According to r2SCAN + T-matrix and Boltzmann transport, Co on the In site (CoIn) in bixbyite indium(III) oxide in No. 206 (In site with S6 point symmetry, q = +1, N_unpaired = 1, no scattering by free carriers, 1×10²⁰ defects per cm³) (remark: this method missed its lab check on dopants that give free carriers; leaves out scattering by the defect's spin or reorientation; the change in the bonds probably reaches beyond the atoms calculated) has a mean phonon-defect scattering rate from the mass change alone (0.5 THz) of 0.0037 ns⁻¹, a mean phonon-defect scattering rate from the mass change alone (1 THz) of 0.056 ns⁻¹, a mean phonon-defect scattering rate from the mass change alone (1.5 THz) of 0.29 ns⁻¹, a mean phonon-defect scattering rate from the mass change alone (2 THz) of 0.97 ns⁻¹, a mean phonon-defect scattering rate from the mass change alone (3 THz) of 9.7 ns⁻¹ and a mean phonon-defect scattering rate from the mass change alone (4 THz) of 22 ns⁻¹.
At the r2SCAN + T-matrix and Boltzmann transport level, B on In's site in ZnInGaO4 in R3m (ordered model, charge +3, 1 unpaired electron, B relaxed off the site, no free-carrier scattering, 1e20 defects/cm³) (remark: this method missed its lab check on dopants that give free carriers; leaves out scattering by the defect's spin or reorientation; the real, disordered material conducts heat much less well) shows a mean phonon-defect scattering rate from the mass change alone (0.5 THz) of 0.013 ns⁻¹, a mean phonon-defect scattering rate from the mass change alone (1 THz) of 0.19 ns⁻¹, a mean phonon-defect scattering rate from the mass change alone (1.5 THz) of 0.89 ns⁻¹, a mean phonon-defect scattering rate from the mass change alone (2 THz) of 1.7 ns⁻¹, a mean phonon-defect scattering rate from the mass change alone (3 THz) of 13 ns⁻¹ and a mean phonon-defect scattering rate from the mass change alone (4 THz) of 30 ns⁻¹.
At the PBEsol (partly with r2SCAN force constants) + T-matrix and Boltzmann transport level, Ni on Si's site in 4H-SiC in P63mc (4H polytype, hexagonal (h) Si site, charge -2, 2 unpaired electrons, no free-carrier scattering, 1e20 defects/cm³) (remark: the same calculation in r2SCAN missed its lab check on dopants that give free carriers; leaves out scattering by the defect's spin or reorientation; from a small supercell, whose images affect the defect strongly; the force constants are rough; sensitive to a small gap between the defect's levels) shows a mean phonon-defect scattering rate from the mass change alone (2 THz) of 0.11 ns⁻¹, a mean phonon-defect scattering rate from the mass change alone (3 THz) of 0.65 ns⁻¹, a mean phonon-defect scattering rate from the mass change alone (4 THz) of 2.8 ns⁻¹, a mean phonon-defect scattering rate from the mass change alone (6 THz) of 40 ns⁻¹, a mean phonon-defect scattering rate from the mass change alone (8 THz) of 90 ns⁻¹ and a mean phonon-defect scattering rate from the mass change alone (12 THz) of 43 ns⁻¹.
At the PBEsol (partly with r2SCAN force constants) + T-matrix and Boltzmann transport level, Co on the Sn site (CoSn) in rutile stannic oxide (charge-neutral paramagnetic centers with 1 unpaired electron, N_def = 1×10^20 cm^-3) (remark: the same calculation in r2SCAN missed its lab check; leaves out scattering by the defect's spin or reorientation; sensitive to a small gap between the defect's levels) shows a mean phonon-defect scattering rate from the mass change alone (1.5 THz) of 0.23 ns⁻¹, a mean phonon-defect scattering rate from the mass change alone (2 THz) of 0.82 ns⁻¹, a mean phonon-defect scattering rate from the mass change alone (3 THz) of 6.5 ns⁻¹, a mean phonon-defect scattering rate from the mass change alone (4 THz) of 26 ns⁻¹, a mean phonon-defect scattering rate from the mass change alone (6 THz) of 28 ns⁻¹ and a mean phonon-defect scattering rate from the mass change alone (8 THz) of 51 ns⁻¹.